Computed values

formula & experimental value & functional & barrier height for holes going from LaAlO$_3$ to SrTiO$_3$ [eV] & calculated band gap of LaAlO$_3$ [eV] & calculated band gap of SrTiO$_3$ [eV] \\
\hline
LaAlO3/SrTiO3 on LSAT(001) & the interface of SrTiO3 with LaAlO3: valence band offset 0.15 eV (LaAlO3's edge is the higher) & a dielectric-dependent hybrid + SOC & -0.178 & 5.449 & 3.533 \\